1. B2 PdCu in Pm-3m: r²SCAN density 10.67 g/cm³, cohesive energy 4.12 eV/atom, states at Fermi level 0.554 per eV per atom
2. Lu$_5$IrPb$_2$ in Ima2: r²SCAN net moment 0.0 μB/atom
3. PrFeB4 in Cmmm: GGA-PBE (remark: 4f moments left out) largest atomic moment 0.53 μB, magnetisation 0.00 T, size of the spin polarisation at Fermi level 0.0 %, lead of parallel spins over the best other order -3 meV per magnetic atom
4. CaMnF6 in R-3: r²SCAN net moment 0.4 μB/atom